DFT results

PBEsol predicts that Cu2ZnCl4 [No. 111] has a V/N of 20.8 Å3/atom. r2SCAN predicts that luzonite Cu3AsS4 has a min. optical phonon freq. at Γ (imag. as negative) of 75.04 cm^-1. r2SCAN predicts that AlB3N4 [No. 115] has a V/N of 6.9 Å3/atom. r2SCAN predicts that CsRb2InBr4 [No. 10] (+2.4% axial strain in the [010] direction) has a theoretical minimum vertical band gap of 3.595 eV. WC gives ordered Mg0.5Cd1.5Pd [No. 191] (remark: doubtful: it includes the strain energy of another functional's geometry) a formation energy per atom of -0.23 eV/atom. r2SCAN gives CaBi2S3O [No. 8] a mean interatomic distance between oxygen and its 3 nearest neighbouring atoms of 2.364 Å and a mean interatomic distance between sulfur and its 3 nearest neighbouring atoms of 2.770 Å. r2SCAN predicts that half-Heusler ZrPtSn (+3% axial strain in the [001] direction) has a V/N of 21.9 Å3/atom. PBEsol gives NaLi2AgI4 [I-42m] (-4.5% uniaxial strain along [110], other dimensions held) a strain-induced change in total energy of 4.881 meV/atom and an axial stress under uniaxial loading (tensile positive) of -1.012 GPa. r2SCAN predicts that wurtzite CdO [No. 186] (biaxially strained by +4.5% in the (10-10) plane) has a min. optical phonon freq. at Γ (imag. as negative) of 51.31 cm^-1. PET-MAD-S 1.6 (machine-learned potential) gives BaPt3P [No. 99] a min. optical phonon freq. at Γ (imag. as negative) of 69.49 cm^-1. MS0 gives Ru2HfSi [No. 123] a V/N of 14.4 Å3/atom. PBEsol gives MoRh [No. 123] (remark: without LO-TO splitting) a top zone-centre optical mode of 192 cm^-1. PBEsol gives YBS3 [No. 12] ((001) in-plane biaxial strain of +2.25%, no out-of-plane cell relaxation) a min. optical phonon freq. at Γ (imag. as negative) of 102.9 cm^-1. PET-OMat-S (machine-learned potential) predicts that YCo2Ge2 [Fmmm] has a V/N of 15.9 Å3/atom. PBEsol predicts that BaCdPt2Ga [I-4m2] (remark: doubtful: it relaxed to a cell whose proportions differ from the given one's by over 8%) has a V/N of 21.9 Å3/atom. PBEsol predicts that TiIrRhPt [No. 47] (+3% axial strain in the [100] direction) has a density of states within about 0.2 eV of the Fermi energy of 0.529 states/eV per atom, an avg. Fermi velocity vF of 5.021 10⁵ m/s, a strain-induced change in total energy of 12.50 meV/atom and an axial stress under uniaxial loading (tensile positive) of 9.240 GPa. r2SCAN+D3(BJ) predicts that As2OS2 [P1] has a V/N of 20.7 Å3/atom. MS2 gives MgAuIn [No. 216] a density of states within about 0.2 eV of the Fermi energy of 0.385 states/eV per atom and an avg. Fermi velocity vF of 11.01 10⁵ m/s. LDA gives CaMgGe [No. 62] a V/N of 21.9 Å3/atom. r2SCAN predicts that KNaGe2H6 [Pm] has a lattice parameter a of 4.737 Å, a unit-cell parameter b of 5.262 Å, a lattice parameter c of 6.550 Å, a volumetric mass density of 2.270 g cm⁻³, an average nearest-neighbor distance of 1.807 Å and a conventional unit cell angle β of 107.0 deg. r2SCAN gives Na2MoF5 [No. 123] (remark: not the ground state) a largest local spin magnetic moment μ_spin of 1.895 μ_B. N12 gives Sr3Se2Te [No. 164] a V/N of 32.1 Å3/atom. SevenNet-0 (machine-learned potential) gives ordered Hf1.75Zr0.25O [No. 8] a maximum zone-centre vibrational frequency of the computational cell of 639.3 cm^-1 and a formation energy referenced to the Pnnm phases of Zr2O and Hf2O of -16.93 meV/atom. PBE0@PBE gives Rb2AgBiCl6 [No. 225] a theoretical energy band gap of 3.55 eV.